When ordered Si$_{0.75}$Ge$_{0.25}$O$_{2}$ (space group R-3, no. 148) ((0001) biaxial strain, ε = +1.5%) is calculated with HSE06@PBE, the calculated min. direct gap is 4.152 eV.